DFT results

Calculations on trigonal AlGa4N6Sb (P3m1) with r2SCAN yield a calculated band gap Eg of 0.00 eV. With r2SCAN, we obtain for rhombohedral CoNiW4 (R-3m) a calculated band gap Eg of 0.00 eV.